{"compound": "non-crystalline Ga-Zn oxide of metal composition Ga:Zn = 2:1", "system": "Ga atom (neighbours O at 1.89, 1.90, 2.08 and 2.12 Å; H at 1.63 Å; nearest metal Ga at 2.96 Å; 1.63 Å from the defect) at an O vacancy holding one H (charge -1; as H on metal; the missing O was bonded to 2 Ga and 1 Zn; nearest metals Ga at 1.6 Å, Zn at 1.8 Å, Ga at 3.1 Å, Zn at 3.4 Å and Ga at 3.5 Å)", "method": "LAK ΔSCF on r2SCAN geometries", "remark": "not checked against measurements; a learned potential made the glass; metals trap two of the electrons; without the cell's charged background, about 0.2 eV higher per unit of positive charge", "core-electron binding energy shift ΔCEBE of Ga 2p from the Ga mean in the defect-free film [eV]": 0.25}
{"compound": "amorphous In-Ga-Zn oxide (In:Ga:Zn = 1:4:1)", "system": "metal atom (of those within 4 Å) whose 1s level changes most at interstitial H (charge +1)", "method": "HSE06 ΔSCF on r2SCAN geometries", "remark": "not checked against measurements; a learned potential made the glass; without the cell's charged background, about 0.2 eV higher per unit of positive charge; some sites include a lasting rearrangement of the glass", "Ga 2p XPS binding-energy shift from the element's average in the defect-free film (mean over 24 Ga-occupied sites) [eV]": 0.28, "minimum Ga 2p core-level binding-energy shift over 24 Ga sites (relative to the Ga mean in the defect-free film) [eV]": -0.27, "Ga 2p chemical shift with respect to the average Ga 2p binding energy in the defect-free film, highest of 24 sites where that atom is gallium [eV]": 0.65, "Ga 2p core-level shift (CLS) averaged over the 15 sites with 4 O as bonded neighbours and referenced to the mean Ga binding energy in the defect-free film [eV]": 0.34, "Ga 2p core-level shift (CLS) averaged over the 9 sites with 5 O as bonded neighbours and referenced to the mean Ga binding energy in the defect-free film [eV]": 0.18, "Zn 2p XPS binding-energy shift from the element's average in the defect-free film (mean over 5 Zn-occupied sites) [eV]": 0.40}